formula, symmetry, case, theory, excess energy per unit surface area vs. the bulk and free H2 molecules [J m⁻²]
SnSi3 (tin silicide), No. 156, "(11-20) face, 4.0-Å-thick slab passivated with hydrogen", PET-OMat-S (machine-learned potential), 0.078